r2SCAN+SOC predicts that hexagonal Y₃PdZn₃Si₂ (101̄0) in P6̄2m, no. 189 (17.6 Å thick layer) has a WF of 2.98 eV.
DFT (LDA) predicts that tetragonal ZrCuGeAs (100) in P4/nmm, no. 129 (7.4 Å thick layer) has a WF of 4.77 eV.
hybrid DFT (HSE06) predicts that tetragonal Pd₃Sn (100) in I4/mmm, no. 139 (6.1 Å thick layer) (remark: doubtful) has a WF of 4.63 eV.
DFT (PBEsol) gives rhombohedral Sc₄PdCu₂Ga (101̄0) in R3̄m, no. 166 (4.0 Å thick layer) a WF of 3.35 eV.
DFT (PBEsol) gives tetragonal Mo₄Rh₅Zn (110) in P4/mmm, no. 123 (3.9 Å thick layer) a WF of 4.67 eV.
HISS gives monoclinic Ag₄Cu₃ (001) in C2/m, no. 12 (22.6 Å thick layer) a WF of 4.12 eV.
DFT (r2SCAN) predicts that tetragonal CaIr₂GaSi (100) in P4/nmm, no. 129 (4.1 Å thick layer) has a WF of 3.82 eV.
DFT (PBEsol) predicts that orthorhombic Ti₆MoCo₅ (001) in Immm, no. 71 (18.8 Å thick layer) has a WF of 4.33 eV.
DFT (PBEsol) gives a (110) film of Y3ZnGa2 (about 10 Å thick, with Sn for the outermost Ga) a WF of 3.88 eV.
DFT (PBEsol) gives hexagonal Pt₂Zn₄AlSi (112̄0) in P6̄m2, no. 187 (6.3 Å thick layer) a WF of 4.77 eV.
DFT (r2SCAN) gives monoclinic LaAsP (110) in P2₁/c, no. 14 (10.1 Å thick layer) a WF of 3.59 eV.
r2SCAN+SOC predicts that the (100) surface of Ta5Pt in C2/m (19.3 Å film) has a WF of 4.15 eV.
DFT (r2SCAN) predicts that hexagonal VCu₂ (101̄0) in P6/mmm, no. 191 (7.2 Å thick layer) has a WF of 5.06 eV.
DFT (PBEsol) predicts that orthorhombic Fe₄Co (010) in Fmmm, no. 69 (5.9 Å thick layer) has a WF of 5.02 eV.
DFT (r2SCAN) gives the (010) surface of Ta2Ni2GeSi in Pmc21 (14.1 Å film) a WF of 4.32 eV.
BLYP predicts that the (10-10) surface of LaIr2PdAl4 in R-3m (6.1 Å film) has a WF of 2.73 eV.
DFT (r2SCAN) predicts that a (010) film of MgCoGa₂ (film thickness ~7 Å, plane indexed on the ordered lattice) has a WF of 4.54 eV.
HISS predicts that rhombohedral SrCaNiZn (112̄0) in R3m, no. 160 (8.3 Å thick layer) has a WF of 2.89 eV.
DFT (r2SCAN) gives tetragonal Ag₅Cu₃ (100) in I4mm, no. 107 (5.9 Å thick layer) a WF of 4.33 eV.
HSEsol predicts that monoclinic Nb₈V₂Mo (100) in C2/m, no. 12 (22.6 Å thick layer) has a WF of 4.13 eV.
HSE12s gives the (101) surface of La2Sc4Ge3O2 in I4/mmm (8.4 Å film) a WF of 2.63 eV.
DFT (PBEsol) gives monoclinic Ru₂GeSi (001) in P2₁, no. 4 (4.8 Å thick layer) a WF of 4.76 eV.
DFT (PBEsol) gives a (110) film of Mg₃PdZn (film thickness ~9 Å, plane indexed on the ordered lattice, Cd replacing the outermost Mg atoms) a WF of 3.95 eV.
DFT (r2SCAN) predicts that orthorhombic YPd₂Si (100) in Pnma, no. 62 (7.3 Å thick layer) has a WF of 4.55 eV.